At the transition-state theory on HSE06-D3(BJ)//r2SCAN+rVV10 level, the reaction I* + H* → HI(g) (recombinative desorption) at the two atoms of one dimer (Si-I and Si-H) on otherwise Cl-covered Si(001)-2×1 (2.36 nm² cell) (remark: r2SCAN+rVV10 missed its lab check on barriers; the products lie above the transition state; the saddle may be that of another motion) shows a log10 of the first-order rate constant for barrier crossing in 1/s at 400 °C of -3.9, a log10 of the first-order rate constant for barrier crossing in 1/s at 600 °C of 0.2, a log10 of the first-order rate constant for barrier crossing in 1/s at 800 °C of 2.8 and a log10 of the first-order rate constant for barrier crossing in 1/s at 1000 °C of 4.5.
At the r2SCAN+rVV10//rev-vdW-DF2 level, adsorbed CHCCCHCHO on Ir(100) (remark: the same calculation in rev-vdW-DF2 missed its lab check) shows a formation energy (gas-phase references: CH₄, H₂O, H₂) of 5.53 eV.